First-principles data

[r²SCAN] Cl substituting for Si at the (211) twin boundary in C11b MoSi2, substituting for Si 2.0 Å from the boundary plane, one solute atom per 0.85 nm² (remark: not checked against measurements): segregation energy from a substitutional site in bulk MoSi2 (negative if bound) = -0.22 eV